DFT results

Crystal & Symmetry & Theory & Average volume per atom [Å^3/atom] \\
\hline
CdSc$_{2}$S$_{4}$ & C2 & DFT-LDA & 24.5 \\